Simulation summary

With r2SCAN+rVV10, we obtain for LaCu2 (10-10)/barium stannate (110), fit 2 (remark: this method failed a lab check: work of separation) a W_sep of 3.06 J m-2.

Calculations on gallium antimonide (110)/NaScO2 (10-14) with r2SCAN+rVV10 with HSE06 band edges yield a valence-band edge of GaSb above that of NaScO2 of 2.76 eV and a conduction-band edge of GaSb above that of NaScO2 of -2.42 eV.

Calculations on gadolinium niobate (010)/titanium dioxide (100) [P42/mnm] with r2SCAN+rVV10 with HSE06 band edges (remark: 4f levels left out) yield a valence-band edge of GdNbO4 above that of TiO2 of -0.500 eV and a conduction-band edge of GdNbO4 above that of TiO2 of 1.31 eV.

Calculations on bismuth orthosilicate (100)/AlInN2 (010) [wurtzite (10-10)] with r2SCAN+rVV10 yield a W_sep of 1.02 J m-2, a minimum distance across the interface d_min of 1.83 angstrom and an interfacial dipole energy of 0.457 eV.

Calculations on ceria (110)/copper gallium sulfide (110) with r2SCAN+rVV10 yield a W_sep of 1.34 J m-2, a minimum distance across the interface d_min of 1.85 angstrom and an interfacial dipole energy of -2.33 eV.

With r2SCAN+rVV10 with HSE06 band edges, we obtain for sodium magnesium fluoride (010)/calcium monophosphide (10-10), fit 2 a valence-band edge of NaMgF3 above that of CaP of -7.36 eV and a conduction-band edge of NaMgF3 above that of CaP of 1.23 eV.

Calculations on iron platinum (100) on a dysprosium chloride (010) substrate with r2SCAN+rVV10 with HSE06 band edges (remark: this method failed a lab check: a barrier's change between two metals on one substrate; 4f levels left out) yield a Schottky barrier Φn of 0.303 eV and a Schottky barrier Φp of 4.48 eV.

With r2SCAN meta-GGA, we obtain for TaIr6Ga [Fm-3m] a calculated electronic band gap of 0.00 eV.

With r2SCAN+rVV10, we obtain for iron (110)/copper gallium telluride (110) (remark: this method failed a lab check: work of separation) a W_sep of 2.08 J m-2.

With r2SCAN+rVV10 with HSE06 band edges, we obtain for magnesium fluoride (101)/monoclinic zirconia (110) a valence-band edge of MgF2 above that of ZrO2 of -2.94 eV and a conduction-band edge of MgF2 above that of ZrO2 of 1.49 eV.

Calculations on Fm-3m Pt(111) on Fm-3m HfO2(111) with r2SCAN+rVV10 with HSE06 band edges (remark: this method failed a lab check: a barrier's change between two metals on one substrate) yield a Schottky barrier Φn of 2.81 eV and a Schottky barrier Φp of 2.62 eV. In the lab, Pt on HfO2 shows a Schottky barrier for electrons of 3.3 eV (film, from band gap minus valence band offset, XPS) and a Schottky barrier for holes of 2.8 eV (film, valence band top relative to Pt Fermi level, XPS).

Calculations on Ta3O [C2/m] with r2SCAN meta-GGA yield a D_calc of 15.85 g/cm^3, a formation energy with respect to competing phases of 126 meV/atom, a cohesive energy Ec of 7.65 eV per atom and an electronic DOS g(EF) of 0.37 per eV per atom.

With r2SCAN+rVV10, we obtain for CsCuO (100)/holmium nitride (100) a W_sep of 0.717 J m-2, a minimum distance across the interface d_min of 2.21 angstrom and an interfacial dipole energy of -1.22 eV.

With HSE06+SOC, we obtain for InAs/Al0.6875Ga0.3125Sb on In0.75Al0.25As(001) a conduction-band edge of Al0.6875Ga0.3125Sb above that of InAs of 1.21 eV, a valence-band edge of InAs above that of Al0.6875Ga0.3125Sb of -0.405 eV, a calculated bandgap of InAs of 0.316 eV and a calculated bandgap of Al0.6875Ga0.3125Sb of 1.13 eV.

With r2SCAN+rVV10, we obtain for rhombohedral alumina (01-12)/trigonal silica (10-11), fit 2 a minimum distance across the interface d_min of 1.62 angstrom.

With a dielectric-dependent hybrid+SOC, we obtain for a PbGe0.75Hf0.25O3/sodium antimonate heterostructure, coherently strained to (001)-oriented SrGeO3 (remark: this method failed a lab check: barrier for electrons) a conduction-band edge of NaSbO3 above that of PbGe0.75Hf0.25O3 of -1.01 eV.